GGA-PBEsol run on Hf5Cr (Cmmm) finished: density of states within about 0.2 eV of the Fermi energy = 1.167 states/eV per atom, polycrystalline shear modulus in the Voigt-Reuss-Hill approximation = 52.56 GPa, polycrystalline Young's modulus (Hill) = 137.8 GPa, Poisson's ratio (Hill) = 0.310, longitudinal wave velocity of the polycrystalline aggregate = 3.798 km/s, S-wave velocity of the polycrystalline material = 1.992 km/s
HSE06 hybrid DFT run on TiZn2Ge (P4/mmm) finished: C13 = 63.78 GPa, C33 = 188.2 GPa, C44 = 70.36 GPa, Poisson's ratio (Hill) = 0.250, longitudinal wave velocity of the polycrystalline aggregate = 5.397 km/s, S-wave velocity of the polycrystalline material = 3.115 km/s
r2SCAN meta-GGA run on TaTiZnGa (I-4m2) finished: density of states within about 0.2 eV of the Fermi energy = 0.537 states/eV per atom, Fermi-surface average of v_F = 4.578 10⁵ m/s, isotropically averaged Drude plasma energy = 4.855 eV, Drude ħω_p (ab-plane component) = 5.441 eV, ħω_p,c = 3.391 eV, directionally averaged resistivity–mean free path product = 10.65 10⁻¹⁶ Ω m²
DFT-LDA run on LuSc3O6 (R3) (remark: doubtful) finished: directionally averaged hole effective mass (harmonic mean) = 1.887 m_0
r2SCAN meta-GGA run on Ti4NiAu (P4/mmm) finished: formation enthalpy = -0.34 eV per atom
GGA-PBEsol run on TiPt2 (Cmcm) finished: S-wave velocity of the polycrystalline material = 1.803 km/s, Θ_D (elastic) = 245.5 K
DFT-LDA run on ordered Rb2Se0.5Te0.5 (R-3m), under biaxial strain of -2.4% in the (11-20) plane finished: average volume per atom = 42.2 Å³ per atom
SCAN run on Sc6Al2NO (Fm-3m) finished: density of states within about 0.2 eV of the Fermi energy = 0.539 states/eV per atom